compound	space group	method	result
YHf2NiCu2Al3	Amm2, No. 38	DFT-r2SCAN	density of states at the Fermi energy including spin-orbit interaction 0.57 per eV per atom; SOC-corrected cohesive energy 4.87 eV per atom
α-copper(II) molybdate	-	DFT-r2SCAN	average Cu Bader charge 1.33 e; average Mo Bader charge 2.73 e; average O Bader charge -1.02 e
Ce7BBr12	R-3, No. 148	r2SCAN+U	nearest-neighbour Ce–B distance 2.70 Å; nearest-neighbour Ce–Br distance 3.01 Å
BaLa8Co4	I4/m, No. 87	DFT-r2SCAN	interband ε2 at 3 eV 13; interband ε2 at 5 eV 3.6
LiTlZnSe2	C2/m, No. 12	DFT-r2SCAN	zz component of the Zn electric-field-gradient tensor in its principal axis system 1.87 ×10²¹ V/m²; EFG asymmetry (Zn) 0.65; modulus of the zinc nuclear quadrupole coupling e²Qq/h 5.52 MHz; highest pure quadrupole resonance frequency of zinc 1.55 MHz
Ca2PbSnS4	P2/m, No. 10	DFT-HSE06	theoretical band-gap energy 2.0 eV
ScVRh2Sb2	Pmn21, No. 31	DFT-r2SCAN	linear pressure coefficient of Eg -1.8 meV/GPa; theoretical band gap volume deformation potential 0.25 eV; theoretical direct-gap volume deformation potential aV -0.14 eV; hydrostatic bulk modulus 141 GPa
C13H8N4S4	C2/c, No. 15	r2SCAN+rVV10	energy spacing of the two uppermost valence bands 0.00 eV